Calculated properties

MACE-MPA-0+D3(BJ) (machine-learned potential) run on benitoite (BaTiSi3O9), point defect Ba_i^{0}, 28-atom supercell, referenced to the pure elements finished: formation energy = -1.19 eV
PBE run on SnGeSi4 (No. 2), point defect Va_Ge^{0}, 36-atom supercell, referenced to the pure elements (remark: doubtful: it includes the strain energy of another functional's geometry) finished: formation energy = 2.52 eV